Relaxed structures from a DFT study of interstitial O in Al4Sb3As (P-43m)

They can include metastable forms and reference structures, such as a clean host or a free molecule. Learned potentials proposed many of the starting structures, and made any amorphous part.

A periodic cell (Al48As12OSb36), relaxed in r2SCAN+rVV10 with forces of up to 0.11 eV/Å left:
97
Lattice="6.0351 12.0703 6.0351 6.0351 6.0351 -12.0703 -6.0351 12.0703 -6.0351" pbc="T T T"
Sb 2.997 12.093 -15.085
Sb 2.987 18.09 -15.112
Al 1.322 16.626 -13.652
Al 4.568 13.531 -13.507
Al 4.567 19.526 -13.527
Sb 2.935 15.11 -12.148
As -0.012 18.085 -12.094
As 6.001 18.081 -12.071
Sb 3.007 21.093 -12.073
As 6.035 12.115 -12.035
Al 4.575 10.642 -10.633
Al 1.442 13.533 -10.647
Al 4.538 16.623 -10.643
Al -1.46 16.654 -10.632
Al 1.434 19.525 -10.626
Al 4.594 22.635 -10.617
Al 7.463 25.614 -10.627
Al 7.43 13.602 -10.543
Sb 5.814 27.214 -9.289
Sb -0.021 9.125 -9.057
Sb 6.017 9.051 -9.068
Sb 3.032 12.111 -9.063
Sb -0.003 15.089 -9.06
Sb 2.978 6.115 -8.989
Sb 9.031 12.049 -9.034
Sb 6.083 15.269 -8.974
Sb 3.004 18.091 -9.05
Sb 6.064 21.085 -9.049
Sb 3.023 24.049 -9.011
Al 4.59 7.514 -7.452
Al 7.455 10.587 -7.468
Al 1.448 10.674 -7.493
Al -1.459 13.534 -7.494
Al 4.631 13.579 -7.524
Al 1.438 16.655 -7.476
Al 4.621 19.505 -7.49
Al 1.457 22.611 -7.453
Al 7.48 22.698 -7.485
Al 4.573 25.616 -7.55
Al 7.772 16.747 -7.204
Sb 8.792 14.393 -6.485
As 6.022 24.173 -6.075
Sb 3.018 27.147 -6.05
Sb 2.964 9.048 -6.042
As 5.943 11.988 -6.045
As -0.016 12.086 -6.039
Sb -3.03 15.106 -6.043
Sb 3.018 15.08 -6.04
As -0.01 18.101 -6.023
As 6.065 18.109 -5.992
Sb 3.052 21.062 -6.021
Sb 9.051 21.122 -6.038
O 9.064 16.473 -5.895
Al 10.383 16.892 -4.786
Al 1.413 7.473 -4.598
Al -1.454 10.626 -4.6
Al 4.517 10.575 -4.572
Al -4.595 13.534 -4.603
Al 1.441 13.522 -4.596
Al -1.444 16.642 -4.586
Al 4.605 16.643 -4.603
Al 1.475 19.516 -4.58
Al 7.452 19.607 -4.553
Al 4.569 22.732 -4.623
Al 7.409 13.313 -4.53
Sb 6.079 15.066 -3.055
Sb 0.011 3.084 -3.04
Sb 3.009 6.042 -3.033
Sb 6.02 9.029 -3.023
Sb -0.014 9.051 -3.016
Sb 3.001 12.072 -3.01
Sb -0.008 15.068 -3.01
Sb 3.042 18.063 -3.007
Sb 0.031 21.114 -3.033
Sb 3.002 24.156 -3.029
Al 4.64 13.474 -1.468
Al 7.482 16.654 -1.451
Al -1.182 19.35 -1.5
Al 4.592 19.573 -1.474
Al 1.45 22.702 -1.451
Al 1.441 4.637 -1.434
Al 4.575 7.473 -1.448
Al 1.433 10.621 -1.443
Al 1.529 16.554 -1.446
As 0.007 0.054 -0.054
Sb 2.997 9.029 0.001
As 6.065 12.024 0.001
Sb 3.075 15.001 0.014
As 0.123 17.966 0.038
As 6.012 18.1 -0.023
Sb 3.017 21.119 -0.009
Al 4.577 10.597 1.434
Al 1.446 13.462 1.447
Al 7.468 13.532 1.437
Al 4.557 16.684 1.43
Sb 3.059 12.057 3.019
Al 4.606 13.576 4.533

A periodic cell (Al48As12OSb36, charge -1, atomic moments summing to 0.5 μB), relaxed in r2SCAN+rVV10 with forces of up to 0.17 eV/Å left:
97
Lattice="6.0351 12.0703 6.0351 6.0351 6.0351 -12.0703 -6.0351 12.0703 -6.0351" pbc="T T T"
Al 1.429 19.545 -16.674
Sb -0.03 15.12 -15.082
Sb 3.004 18.114 -15.083
Al 4.596 13.563 -13.505
Al 1.429 16.674 -13.504
Al 4.577 19.571 -13.516
Al 4.581 25.57 -13.521
Sb 3.054 9.081 -12.104
As -0.016 18.127 -12.069
As 6.023 18.116 -12.071
Sb 3.001 21.126 -12.067
Sb 3.023 15.133 -12.039
Al 4.59 10.623 -10.629
Al 1.443 13.521 -10.642
Al -1.443 16.65 -10.641
Al 4.545 16.752 -10.557
Al 1.48 19.523 -10.585
Al 4.589 22.696 -10.641
Al 7.452 25.626 -10.617
Sb 6.028 9.046 -9.055
Sb 3.014 12.077 -9.057
Sb 0.015 15.098 -9.056
Sb 6.017 15.077 -9.103
Sb 6.058 21.16 -9.089
Sb 3.019 24.156 -9.07
Sb 3.131 18.296 -8.9
Sb 0.025 9.119 -8.795
Al -1.459 13.459 -7.573
Al 7.564 22.734 -7.565
Al 1.332 22.781 -7.557
Al 4.532 7.443 -7.542
Al 7.468 10.618 -7.488
Al 4.583 13.533 -7.499
Al 7.514 16.577 -7.535
Al 1.493 16.718 -7.534
Al 4.594 25.588 -7.48
Al 1.49 10.707 -7.373
Al 4.878 19.855 -7.091
Sb -3.034 15.037 -6.086
Sb 2.985 15.079 -6.054
As 6.064 17.903 -6.072
As -0.036 18.073 -6.058
Sb 2.737 21.19 -6.067
As 6.084 24.138 -6.088
As 0.035 6.019 -6.044
Sb 3.044 9.052 -6.027
As -0.022 12.12 -5.998
As 6.028 12.083 -6.044
Sb 9.081 15.075 -6.038
O 5.768 20.799 -5.774
Al 7.085 19.861 -4.871
Al 4.949 22.206 -4.948
Al 1.446 7.498 -4.592
Al -1.465 10.637 -4.586
Al 4.576 10.641 -4.595
Al 7.479 13.537 -4.602
Al 1.421 13.56 -4.57
Al -1.475 16.622 -4.625
Al 4.588 16.6 -4.603
Al 10.569 16.72 -4.563
Al 1.367 19.527 -4.589
Sb 8.918 18.288 -3.187
Sb 3.128 23.982 -3.18
Sb -2.96 6.102 -3.065
Sb 6.005 9.05 -3.055
Sb 3.049 18.136 -3.06
Sb 3.014 6.027 -3.032
Sb 0.005 9.077 -3.019
Sb 3.011 12.1 -3.022
Sb -0.009 15.127 -2.994
Sb 6.052 15.089 -3.002
Sb -0.029 21.124 -3.004
Al 1.438 4.579 -1.469
Al 4.574 7.487 -1.461
Al 1.443 10.648 -1.451
Al 1.469 16.714 -1.467
Al 7.548 16.732 -1.532
Al 1.487 22.715 -1.51
Al 4.565 13.562 -1.448
Al 4.574 19.545 -1.387
As -0.001 6.032 -0.017
Sb 3.01 9.06 -0.01
As 5.989 12.113 -0.007
Sb 3.008 15.128 -0.003
Sb 9.045 15.105 -0.035
As 0.005 18.117 -0.005
Sb 2.985 21.137 0.011
As 0.012 24.114 -0.02
Al 1.44 7.475 1.42
Al 4.58 10.631 1.439
Al 1.44 13.535 1.428
Al 7.539 13.476 1.427
Al 4.632 16.659 1.437
Sb 3.005 6.017 2.997
Sb 3.009 12.079 3.009
Sb 6.057 15.047 3.002
Al 4.6 13.505 4.59

A periodic cell (Al48As12OSb36, charge +2), relaxed in r2SCAN+rVV10 with forces of up to 0.14 eV/Å left:
97
Lattice="6.0351 12.0703 6.0351 6.0351 6.0351 -12.0703 -6.0351 12.0703 -6.0351" pbc="T T T"
Al 1.415 19.527 -16.652
Sb 3.002 18.104 -15.075
Sb 3.065 12.15 -15.015
Sb 0.053 15.083 -15.042
Al 1.477 16.671 -13.46
Al 4.582 19.533 -13.507
Al 4.56 13.656 -13.383
Sb 3.05 9.05 -12.077
As 0.034 12.101 -12.084
As 6.007 12.092 -12.052
As -0.078 18.097 -12.095
Sb 3.028 21.15 -12.094
As 6.059 18.164 -12.022
Sb 3.081 15.323 -11.826
Al 1.236 19.746 -10.805
Al 4.582 10.636 -10.611
Al 7.468 13.512 -10.621
Al 1.477 13.583 -10.597
Al -1.506 16.675 -10.612
Al 4.592 22.699 -10.622
Al 4.754 16.912 -10.32
Sb 6.017 9.048 -9.05
Sb 2.994 12.072 -9.051
Sb -0.055 15.1 -9.056
Sb 6.139 21.176 -9.092
Sb 8.996 12.076 -9.008
Sb 6.08 15.062 -8.998
O 4.3 18.067 -8.981
Sb 3.022 24.116 -9.038
Sb 2.283 18.653 -8.618
Al 5.077 19.187 -7.779
Al 4.533 7.504 -7.503
Al 1.393 10.636 -7.516
Al 7.421 10.637 -7.469
Al -1.488 13.468 -7.521
Al 4.571 13.514 -7.486
Al 1.423 22.644 -7.531
Al 7.544 22.728 -7.463
Al 4.59 25.597 -7.491
Al 7.617 16.546 -7.448
Al 1.23 16.581 -7.27
Sb 2.998 20.755 -6.372
Sb 2.945 9.056 -6.059
Sb -3.079 15.033 -6.067
As -0.005 6.053 -6.033
Sb -3.013 9.046 -6.027
As -0.033 12.069 -6.049
As 5.996 12.076 -6.009
Sb 9.168 15.003 -5.997
Sb 3.02 15.099 -6.033
As 6.173 17.981 -5.98
As -0.197 18.068 -5.926
Al 4.666 22.64 -4.696
Al 1.398 7.51 -4.568
Al -1.466 10.632 -4.578
Al 4.46 10.68 -4.624
Al 1.406 13.54 -4.598
Al 7.5 13.497 -4.59
Al 4.6 16.631 -4.564
Al 10.674 16.635 -4.559
Al 1.419 19.456 -4.63
Al 7.549 19.544 -4.593
Al -1.592 16.576 -4.512
Sb 0.043 21.092 -3.057
Sb 6.017 21.072 -3.068
Sb 3.012 24.046 -3.13
Sb 2.953 6.03 -3.016
Sb -0.03 9.081 -2.979
Sb 5.859 9.097 -3.012
Sb 2.967 12.118 -2.992
Sb -0.022 15.084 -2.992
Sb 6.07 15.069 -3.019
Sb 3.021 18.084 -3.027
Sb 9.061 18.066 -3.019
Al 4.627 13.504 -1.455
Al -1.38 19.493 -1.472
Al 4.568 19.547 -1.45
Al 1.461 22.664 -1.463
Al 1.397 4.588 -1.435
Al 4.481 7.464 -1.422
Al 1.422 10.649 -1.42
Al 1.475 16.629 -1.442
Al 7.474 16.666 -1.435
Sb 2.981 9.072 0.024
As 6.06 12.025 -0.01
Sb 3.111 15.121 -0.003
Sb 9.046 15.079 -0.01
As 0.047 18.07 0.015
As 0.011 24.105 -0.011
Al 4.605 10.603 1.445
Al 7.475 13.51 1.422
Al 1.551 13.552 1.416
Al 4.611 16.71 1.494
Al 1.468 19.548 1.467
Sb 3.038 12.045 3.023
Sb 6.033 15.065 3.015
Al 4.604 13.495 4.588

A periodic cell (Al48As12OSb36, charge +1, atomic moments summing to 0.5 μB), relaxed in r2SCAN+rVV10 with forces of up to 0.13 eV/Å left:
97
Lattice="6.0351 12.0703 6.0351 6.0351 6.0351 -12.0703 -6.0351 12.0703 -6.0351" pbc="T T T"
Al 1.427 19.551 -16.666
Sb 2.997 12.105 -15.078
Sb 2.985 18.084 -15.104
Sb 3.004 24.063 -15.072
Al 1.351 16.621 -13.618
Al 4.579 13.535 -13.5
Al 4.565 19.505 -13.516
Sb 3.015 9.069 -12.072
Sb 2.993 15.116 -12.088
As -0.013 18.074 -12.09
As 6.021 18.076 -12.051
Sb 3.005 21.071 -12.062
As 6.036 12.111 -12.027
Al 4.577 10.646 -10.619
Al 1.437 13.538 -10.64
Al 4.612 16.638 -10.57
Al -1.462 16.651 -10.626
Al 1.439 19.498 -10.621
Al 7.469 19.535 -10.629
Al 4.585 22.636 -10.632
Al 7.457 25.62 -10.618
Al 7.48 13.548 -10.549
Sb 5.819 27.225 -9.275
Sb 6.004 9.035 -9.067
Sb -3.038 12.096 -9.056
Sb 3.029 12.116 -9.056
Sb -0.011 15.087 -9.052
Sb 2.97 6.094 -9.021
Sb -0.035 9.141 -9.037
Sb 3.02 18.079 -9.022
Sb -0.003 21.069 -9.039
Sb 6.053 21.11 -9.045
Sb 3.024 24.07 -9.04
Sb 6.192 15.175 -8.857
Al 4.582 7.485 -7.465
Al 7.449 10.55 -7.461
Al 1.452 10.674 -7.476
Al -1.456 13.526 -7.482
Al 4.616 13.531 -7.463
Al 1.434 16.639 -7.465
Al 4.598 19.551 -7.485
Al 1.437 22.641 -7.464
Al 7.477 22.714 -7.483
Al 4.568 25.63 -7.546
Al 7.757 16.899 -7.174
Sb 8.776 14.321 -6.455
As 6.018 24.182 -6.075
Sb 2.955 9.016 -6.048
As 5.917 11.923 -6.027
As -0.009 12.083 -6.023
Sb -3.039 15.087 -6.039
Sb 3.017 15.073 -6.023
As -0.009 18.084 -6.013
As 6.026 18.163 -5.961
Sb 3.038 21.107 -6.022
O 9.028 16.389 -5.948
Al 10.357 16.851 -4.821
Al 1.408 7.46 -4.588
Al -1.455 10.623 -4.593
Al 1.449 13.503 -4.577
Al -1.429 16.599 -4.588
Al 4.582 16.651 -4.588
Al 1.464 19.53 -4.592
Al 4.567 22.751 -4.613
Al 4.499 10.516 -4.546
Al 7.301 13.288 -4.503
Al 7.452 19.647 -4.532
Sb 0.013 3.095 -3.037
Sb 3.013 6.036 -3.023
Sb -0.014 9.049 -3.018
Sb 3.003 12.045 -2.995
Sb 0.002 15.046 -2.991
Sb 6.045 15.08 -3.033
Sb 3.031 18.093 -3.009
Sb 0.034 21.135 -3.034
Al -1.179 19.337 -1.561
Al 4.613 13.478 -1.454
Al 1.52 16.575 -1.453
Al 4.583 19.582 -1.461
Al 1.445 4.634 -1.424
Al 4.575 7.457 -1.43
Al 1.43 10.604 -1.433
Al 7.476 16.661 -1.443
Al 1.451 22.712 -1.442
Sb 3.003 9.03 0.012
As 6.049 12.041 0.01
Sb 3.064 15.028 0.019
Sb 9.043 15.083 -0.011
As 0.106 17.984 0.035
As 6.005 18.104 -0.02
Sb 3.006 21.125 -0.001
Al 4.574 10.604 1.436
Al 7.463 13.539 1.447
Al 4.556 16.694 1.439
Sb 3.058 12.102 3.002
Al 4.609 13.599 4.54
As 6.015 12.115 5.981

A periodic cell (Al24As6OSb18, charge -2), relaxed in r2SCAN+rVV10 with forces of up to 0.14 eV/Å left:
49
Lattice="-6.0351 -6.0351 6.0351 -6.0351 6.0351 6.0351 -6.0351 0 -12.0703" pbc="T T T"
As -6.087 0.024 -12.014
Al -7.581 1.418 -7.521
Sb -9.078 -3.003 -6.045
As -12.047 -0.059 -5.985
As -6.133 0.015 -6.036
Sb -9.077 2.991 -5.988
Al -10.653 -4.561 -4.575
Al -13.516 -1.496 -4.57
Al -4.577 1.347 -4.551
Al -7.558 -1.424 -4.534
Al -10.6 1.385 -4.513
Sb -2.876 -0.193 -3.186
Sb -12.14 3.016 -3.066
Sb -12.074 -3.018 -2.963
Sb -8.927 0.13 -2.869
Al -4.51 -1.524 -1.569
Al -10.565 -1.42 -1.468
Al -10.769 4.638 -1.495
Al -13.538 1.446 -1.447
Al -16.652 -1.397 -1.317
Al -7.215 1.734 -1.048
As -5.983 -0.225 -0.069
Sb -9.324 3.036 -0.06
Sb -9.094 -3.077 0.013
As -12.111 -0.048 -0.02
O -6.3 2.689 0.253
Al -7.187 4.066 1.13
Al -4.998 1.735 1.172
Al -7.456 -1.533 1.409
Al -10.696 1.403 1.431
Al -13.52 -1.495 1.455
Al -1.563 -1.422 1.469
Sb -8.977 0.031 2.938
Sb -3.18 0.145 2.875
Sb -6.054 -3.073 3.046
Sb -12.033 -3.031 2.985
Sb -15.116 -0.02 3.005
Sb -12.126 2.963 3.002
Sb -6.011 3.035 3.273
Al -7.558 -4.673 4.541
Al -10.543 -1.435 4.503
Al -4.567 -1.42 4.522
Al -13.536 1.404 4.61
Al -7.469 1.392 4.666
Sb -9.023 -3.018 6.001
As -12.045 -0.059 5.983
Sb -9.087 2.955 6.042
Al -10.671 1.398 7.478
Sb -9.077 -0.03 9.067

A periodic cell (Al24As6OSb18, charge +2), relaxed in HSE06 with forces of up to 0.21 eV/Å left:
49
Lattice="-6.0351 -6.0351 6.0351 -6.0351 6.0351 6.0351 -6.0351 0 -12.0703" pbc="T T T"
Sb -9.051 -0.018 -9.002
Al -10.592 -1.472 -7.415
Al -7.471 1.398 -7.442
Sb -9.082 2.996 -6.062
As -5.988 -0.005 -5.988
As -12.052 6.032 -6.012
Sb -9.028 -2.815 -5.755
Al -10.873 1.641 -4.751
Al -10.626 -4.561 -4.536
Al -13.568 -1.444 -4.532
Al -7.32 -1.233 -4.28
Sb -2.995 -0.076 -3.129
Sb -12.113 -3.012 -2.976
Sb -15.113 0.037 -2.951
O -7.777 -0.096 -2.929
Sb -12.24 3.038 -2.942
Sb -9.77 0.573 -2.555
Al -6.956 1.026 -1.75
Al -4.454 -1.573 -1.474
Al -10.671 4.515 -1.427
Al -13.656 1.521 -1.27
Al -10.838 -1.513 -1.22
Sb -9.06 2.566 -0.387
Sb -8.945 -2.966 -0.08
As -5.84 -0.148 0.045
As -12.28 -0.05 0.139
Al -10.508 -4.552 1.346
Al -1.49 -1.414 1.437
Al -10.632 1.307 1.389
Al -4.495 1.427 1.445
Al -7.351 4.557 1.369
Al -7.409 -1.491 1.467
Al -13.665 -1.524 1.562
Sb -11.973 -3.025 2.945
Sb -9.033 -0.06 2.974
Sb -6.028 2.942 2.969
Sb -11.954 2.951 2.976
Sb -5.98 -3.042 3.051
Sb -15.164 -0.026 3.093
Al -7.445 -4.652 4.542
Al -13.477 1.428 4.51
Al -7.495 1.398 4.548
Al -10.556 -1.496 4.577
Al -4.624 4.58 4.567
Sb -8.998 -3.058 6.016
As -12.02 -0.012 5.959
As -6.094 -0.047 6.032
Sb -8.978 2.95 6.048
Al -10.609 1.435 7.487

A periodic cell (Al24As6OSb18, charge +1, net moment 1 μB), relaxed in HSE06 with forces of up to 0.32 eV/Å left:
49
Lattice="-6.0351 -6.0351 6.0351 -6.0351 6.0351 6.0351 -6.0351 0 -12.0703" pbc="T T T"
Sb -9.043 0.112 -9.027
Al -10.465 -1.466 -7.473
Al -7.448 1.517 -7.466
As -6.024 0.02 -6.055
Sb -8.932 -3.017 -5.986
As -11.953 -0.082 -6.024
Sb -9.06 3.055 -6.043
Al -10.599 -4.533 -4.589
Al -13.498 -1.46 -4.604
Al -10.624 1.5 -4.591
Al -4.601 1.491 -4.613
Al -7.395 -1.403 -4.516
Sb -12.264 3.116 -3.259
Sb -12.035 -2.971 -3.01
Sb -15.059 -0.013 -3.023
Sb -9.048 0.042 -3.024
Sb -2.993 0.087 -3.049
Sb -5.858 -2.912 -2.821
Al -10.727 4.607 -1.589
Al -13.48 1.503 -1.513
Al -7.502 1.513 -1.473
Al -16.661 -1.403 -1.433
Al -10.593 -1.4 -1.437
Al -4.31 -1.147 -1.144
Sb -9.181 3.02 -0.086
Sb -9.031 -2.987 -0.002
As -12.065 0.056 -0.014
O -3.034 -1.678 0.076
As -6.057 0.129 0.05
Al -1.698 -1.219 1.193
Al -13.533 -1.393 1.416
Al -7.449 -1.429 1.42
Al -7.637 4.542 1.404
Al -10.646 1.495 1.483
Al -4.581 1.552 1.485
Sb -12.091 -2.979 2.977
Sb -5.933 -2.936 2.969
Sb -15.078 0.044 3.004
Sb -9.063 -0.026 3.002
Sb -6.057 3.122 2.992
Al -7.192 1.263 4.438
Al -7.418 -4.491 4.503
Al -10.638 -1.476 4.585
Al -13.498 1.485 4.585
Sb -9.321 2.289 5.574
As -6.02 -5.93 5.982
Sb -9.023 -3.007 6.003
As -12.178 -0.101 6.021
Al -10.787 1.254 7.547

A periodic cell (Al24As6OSb18), relaxed in HSE06 with forces of up to 0.16 eV/Å left:
49
Lattice="-6.0351 -6.0351 6.0351 -6.0351 6.0351 6.0351 -6.0351 0 -12.0703" pbc="T T T"
Sb -9.055 0.136 -8.998
Al -10.511 -1.48 -7.513
Al -10.629 4.6 -7.455
Al -7.448 1.528 -7.449
As -6.034 0.017 -6.057
Sb -8.981 -3.013 -6.038
As -11.942 -0.102 -6.017
Sb -9.058 3.052 -6.006
Al -10.594 -4.528 -4.591
Al -7.464 -1.425 -4.576
Al -10.634 1.49 -4.576
Al -4.592 1.461 -4.597
Sb -12.262 3.116 -3.24
Sb -12.041 -2.969 -3.009
Sb -15.07 -0.042 -2.988
Sb -9.056 0.035 -3.027
Sb -2.996 0.044 -3.027
Sb -5.954 -2.815 -2.913
Al -10.714 4.598 -1.575
Al -13.488 1.49 -1.505
Al -7.481 1.48 -1.466
Al -10.599 -1.402 -1.427
Al -4.29 -1.32 -1.166
Sb -9.151 3.016 -0.08
Sb -9.04 -2.997 0.005
As -12.061 0.063 -0.001
As -6.015 0.077 0.02
O -2.995 -1.613 0.135
Al -1.675 -1.181 1.243
Al -13.527 -1.385 1.435
Al -7.463 -1.409 1.413
Al -7.602 4.564 1.395
Al -4.584 1.534 1.464
Al -10.681 1.554 1.507
Sb -5.952 -2.961 2.928
Sb -12.083 -2.99 2.984
Sb -9.067 0.016 3.002
Sb -15.082 0.053 3.015
Sb -6.056 3.094 2.991
Al -7.416 -4.508 4.493
Al -7.207 1.275 4.504
Al -13.479 1.531 4.544
Al -10.63 -1.455 4.573
Sb -9.307 2.346 5.552
As -6.006 -5.93 5.99
Sb -9.024 -3.008 5.989
As -12.15 -0.059 6.007
Al -7.476 -1.459 7.47
Al -10.688 1.272 7.519

A periodic cell (Al24As6OSb18, charge -1, net moment 1 μB), relaxed in HSE06 with forces of up to 0.22 eV/Å left:
49
Lattice="-6.0351 -6.0351 6.0351 -6.0351 6.0351 6.0351 -6.0351 0 -12.0703" pbc="T T T"
Al -7.586 1.462 -7.549
As -6.145 0.057 -6.057
As -12.099 -5.989 -5.983
Sb -9.068 -2.959 -6.044
As -12.036 -0.019 -6.015
Sb -9.062 3.02 -5.997
Al -10.633 -4.524 -4.584
Al -13.499 -1.476 -4.602
Al -4.572 1.383 -4.629
Al -7.557 -1.367 -4.533
Al -10.611 1.441 -4.533
Sb -2.934 -0.18 -3.178
Sb -12.147 3.052 -3.073
Sb -12.067 -2.99 -2.982
Sb -8.957 0.188 -2.869
Al -4.53 -1.562 -1.559
Al -10.571 -1.395 -1.476
Al -13.533 1.479 -1.451
Al -10.786 4.703 -1.533
Al -16.611 -1.352 -1.321
Al -7.193 1.747 -1.073
As -5.967 -0.203 -0.087
Sb -9.341 3.105 -0.083
Sb -9.071 -3.042 -0.019
As -12.099 -0.018 -0.027
O -6.311 2.692 0.256
Al -7.116 4.11 1.077
Al -4.982 1.76 1.154
Al -13.507 -1.475 1.448
Al -7.443 -1.512 1.396
Al -10.686 1.432 1.42
Al -1.566 -1.372 1.465
Sb -8.953 0.065 2.906
Sb -3.188 0.193 2.863
Sb -12.003 -3.019 2.967
Sb -6.021 -3.039 3.02
Sb -15.101 0.006 2.985
Sb -12.134 2.989 2.969
Sb -5.985 3.101 3.261
Al -7.485 -4.66 4.511
Al -10.501 -1.412 4.466
Al -4.547 -1.385 4.511
Al -13.529 1.428 4.579
Al -7.452 1.432 4.633
As -12.003 -0.016 5.945
Sb -9.005 -3.021 5.962
Sb -9.051 2.981 6.032
Al -10.632 1.429 7.467
Sb -9.049 -0.005 9.045

A periodic cell (Al24As6OSb18, charge -2), relaxed in HSE06 with forces of up to 0.18 eV/Å left:
49
Lattice="-6.0351 -6.0351 6.0351 -6.0351 6.0351 6.0351 -6.0351 0 -12.0703" pbc="T T T"
Al -7.477 1.394 -7.412
Sb -9.019 -3.02 -6.066
As -6.014 -0.055 -5.994
Sb -9.082 2.961 -6.026
Al -11.031 -4.296 -4.866
Al -7.478 -1.498 -4.57
Al -10.664 1.407 -4.587
Al -4.559 1.383 -4.515
Sb -6.105 3.004 -3.066
Sb -6.043 -3.028 -2.961
Sb -9.072 -0.033 -3.008
Sb -12.091 2.965 -2.986
Sb -2.892 0.134 -2.874
Sb -12.045 -3 -2.767
Al -4.525 -1.424 -1.48
Al -13.6 1.361 -1.5
Al -10.594 4.615 -1.515
Al -7.509 1.444 -1.446
Al -10.614 -1.397 -1.32
Sb -9.074 -3.045 0.042
As -6.07 -0.051 -0.024
Sb -9.081 3.029 -0.005
As -12.128 0.022 0.055
Al -4.659 1.406 1.433
Al -7.492 -1.491 1.455
Al -13.635 -1.424 1.482
Al -10.652 1.469 1.463
Al -7.565 4.613 1.501
Sb -2.95 0.023 2.939
Sb -15.249 0.147 2.877
Sb -6.001 -3.025 2.981
Sb -9.082 -0.018 3.013
Sb -6.088 2.971 2.999
Al -10.77 -1.403 4.537
Al -4.51 -1.438 4.508
Al -13.617 1.408 4.55
Al -7.501 1.412 4.606
Al -7.215 -4.296 4.984
Sb -9.321 -2.999 5.975
As -6.01 -0.051 5.989
As -12.159 0.015 6.042
Sb -9.098 2.959 6.047
As -5.987 5.812 5.97
O -6.301 -3.344 6.288
Al -7.189 -1.969 7.166
Al -7.462 4.499 7.448
Al -10.605 1.35 7.529
Sb -8.913 -0.195 8.884
Al -10.543 -1.52 10.502

A periodic cell (Al24As6OSb18, charge +2), relaxed in DD-RSH-CAM with forces of up to 0.11 eV/Å left:
49
Lattice="-6.0351 -6.0351 6.0351 -6.0351 6.0351 6.0351 -6.0351 0 -12.0703" pbc="T T T"
Sb -9.059 -0.019 -9.003
Al -10.595 -1.473 -7.413
Al -7.47 1.393 -7.447
Sb -9.08 2.99 -6.059
As -5.992 -0.009 -5.985
Sb -9.025 -2.806 -5.748
Al -10.871 1.635 -4.74
Al -10.623 -4.563 -4.54
Al -13.564 -1.441 -4.528
Al -7.329 -1.213 -4.264
Sb -3.001 -0.073 -3.12
Sb -12.108 -3.016 -2.978
Sb -12.247 3.045 -2.951
O -7.794 -0.081 -2.93
Sb -15.111 0.039 -2.948
Sb -9.753 0.561 -2.551
Al -6.953 1.014 -1.772
Al -4.455 -1.578 -1.47
Al -10.674 4.507 -1.425
Al -13.652 1.526 -1.268
Al -10.833 -1.52 -1.22
Sb -9.055 2.546 -0.406
Sb -8.94 -2.976 -0.078
As -5.849 -0.15 0.038
As -18.086 -0.003 0.018
As -12.28 -0.054 0.136
Al -10.509 -4.558 1.344
Al -1.492 -1.406 1.433
Al -10.636 1.311 1.378
Al -4.499 1.423 1.438
Al -7.334 4.579 1.395
Al -7.412 -1.489 1.469
Al -13.668 -1.52 1.561
Sb -11.974 -3.025 2.939
Sb -9.035 -0.05 2.97
Sb -6.023 2.938 2.972
Sb -11.959 2.957 2.972
Sb -5.982 -3.043 3.051
Sb -15.17 -0.026 3.097
Al -7.448 -4.65 4.546
Al -13.475 1.425 4.507
Al -10.556 -1.494 4.572
Al -7.493 1.395 4.551
Al -4.621 4.578 4.57
Sb -9.001 -3.052 6.018
As -12.017 -0.011 5.958
As -6.091 -0.047 6.034
Sb -8.974 2.949 6.05
Al -10.608 1.435 7.488

A periodic cell (Al24As6OSb18, charge +1, net moment 1 μB), relaxed in DD-RSH-CAM with forces of up to 0.13 eV/Å left:
49
Lattice="-6.0351 -6.0351 6.0351 -6.0351 6.0351 6.0351 -6.0351 0 -12.0703" pbc="T T T"
Sb -9.049 0.103 -9.034
Al -10.467 -1.465 -7.464
Al -7.448 1.506 -7.47
As -6.023 0.016 -6.056
Sb -8.931 -3.021 -5.981
As -11.956 -0.078 -6.022
Sb -9.057 3.048 -6.041
Al -10.606 -4.538 -4.59
Al -10.625 1.497 -4.588
Al -4.602 1.487 -4.614
Al -7.393 -1.403 -4.513
Sb -12.272 3.118 -3.268
Sb -12.036 -2.971 -3.008
Sb -15.06 -0.012 -3.021
Sb -9.048 0.042 -3.021
Sb -2.985 0.087 -3.049
Sb -5.848 -2.9 -2.815
Al -10.73 4.607 -1.595
Al -13.479 1.504 -1.513
Al -7.494 1.51 -1.474
Al -16.657 -1.406 -1.429
Al -10.597 -1.396 -1.434
Al -4.293 -1.142 -1.134
Sb -9.181 3.016 -0.093
Sb -9.035 -2.994 -0.009
As -12.064 0.062 -0.012
O -3.034 -1.705 0.055
As -6.051 0.127 0.052
Al -1.718 -1.226 1.169
Al -13.533 -1.388 1.412
Al -7.451 -1.433 1.412
Al -7.635 4.54 1.397
Al -10.643 1.498 1.489
Al -4.587 1.555 1.488
Sb -12.089 -2.974 2.974
Sb -5.938 -2.927 2.977
Sb -15.078 0.049 3.004
Sb -9.053 -0.026 2.998
Sb -6.06 3.129 2.995
Al -7.196 1.268 4.441
Al -7.419 -4.487 4.507
Al -10.635 -1.468 4.583
Al -13.488 1.489 4.582
Sb -9.316 2.298 5.6
As -6.026 -5.937 5.979
Sb -9.028 -3.004 6.005
As -12.174 -0.098 6.021
Al -7.464 -1.458 7.466
Al -10.795 1.258 7.558
